Computed values

formula	symmetry	system	method	energy relative to the R3m structure [meV/atom]
6H-SiC	P6_3mc	started as P63mc (form 2)	PBE	-0.21